DFT results

gas-phase reaction SbF3 → SbF2 + F by CCSD(T)//PBE0-D3(BJ) => bond dissociation enthalpy at 298 K 481.8 kJ/mol
gas-phase reaction SiH2(NCMe) → SiH2 + MeCN, NCMe: acetonitrile by ωB97M-V//PBE0-D3(BJ) (remark: not checked against measurements) => bond dissociation enthalpy at 298 K 83.4 kJ/mol, Gibbs energy of reaction at 298 K and 1 bar 45 kJ/mol, Gibbs energy of reaction at 500 K and 1 bar 18 kJ/mol, Gibbs energy of reaction at 700 K and 1 bar -9 kJ/mol
the gas-phase reaction NiCl2(PMe3)2 → NiCl2(PMe3) + PMe3 by r2SCAN-D4//PBE0-D3(BJ) (remark: this method missed its lab check; a ground state's spin is unsure) => bond dissociation enthalpy at 298 K 151.4 kJ/mol
gas-phase reaction GeCl3(NEtMe) → GeCl3 + NEtMe by ωB97M-V//PBE0-D3(BJ) (remark: not checked against measurements) => bond dissociation enthalpy at 298 K 296.1 kJ/mol, Gibbs energy of reaction at 298 K and 1 bar 239 kJ/mol, Gibbs energy of reaction at 500 K and 1 bar 199 kJ/mol, Gibbs energy of reaction at 700 K and 1 bar 159 kJ/mol